Simulation summary

1. ordered GaP0.5Sb0.5 (11-20) in R3m, rhombohedral, t_film = 8.1 Å: DFT-LDA E_vac − E_CBM 4.26 eV
2. hexagonal CdTe (10-10) in P6_3mc, hexagonal, t_film = 15.9 Å: r2SCAN+D4 (remark: doubtful: it includes the strain energy of another functional's geometry) surface energy 0.31 J/m2
3. ScVGe4 in F222: GGA-PBE unit cell dimension a 5.094 Å, b 8.719 Å, unit cell dimension c 8.925 Å, ρ 6.475 g cm⁻³, avg. NN distance rNN 2.669 Å, shortest interatomic contact 2.668 Å
4. SrMn2As2 in P-3m1, trigonal, V_{As}[0] defect, -1.6% biaxial strain in the (0001) plane of the ordered structure, 30-atom supercell: GGA-PBE net spin magnetization integrated over the cell 0.118 μB, max. atomic spin moment ms 3.719 μB
5. TiTaAl4 (0 1 0) in Amm2, orthorhombic, t_film = 3.9 Å: GGA-PBEsol WF 3.94 eV
6. TiNiSi2 in Pmn2_1, orthorhombic: GGA-PBE density of states within about 0.2 eV of the Fermi energy 0.357 states/eV per atom
7. Mg2PtSi in P6_3/mmc, hexagonal: DFT-LDA E_form -0.67 eV per atom
8. hexagonal LiO in P6_3/mmc, hexagonal, Li_{i}[0] defect, 32-site supercell, μ_O at the O-rich limit: DFT-LDA (remark: doubtful: it includes the strain energy of another functional's geometry) defect formation enthalpy ΔHf 2.41 eV
9. SnSi5Ge6 in P3m1, trigonal, V_{Ge}[0] defect (site 5 of 6), 36-atom supercell: rSCAN (remark: doubtful) net spin magnetization integrated over the cell 0.229 μB, max. atomic spin moment ms 0.015 μB
10. MoSSe in Cm, monoclinic, freestanding sheet, 1L: rev-vdW-DF2 (remark: doubtful) E_vac − E_CBM 4.03 eV
11. ThRhSi3 in I4mm, tetragonal, Zn_{Si} defect (4-fold site), on 1 of 15 sublattice sites: r²SCAN unit cell dimension a 4.254 Å, unit cell dimension c 9.751 Å, ⟨d⟩ from the doped site to its 4 NNs 2.545 Å, relative change in volume per atom 0.495 %
12. NbMoAs2 (0 1 0) in P2_1/m, monoclinic, t_film = 5.2 Å: DFT-LDA density of states within about 0.2 eV of the Fermi energy 0.566 states/eV per atom